[r2SCAN ΔSCF on r2SCAN+rVV10 geometries] fluorinated monoclinic HfO2(001) with 7.6 × 10¹⁴ bridging F atoms/cm², C atom (bonded to 3 H and C; one of 2 alike) of intact adsorbed acetylacetone (enol), at a coverage of 0.95/nm² (remark: its lab check passed, but had no case like this; one of several forms of this termination; the surface is metastable, as it has a lower form): core-level C 1s binding energy (from the vacuum level of the adsorbate-free surface, calibrated to one measured line) = 291.18 eV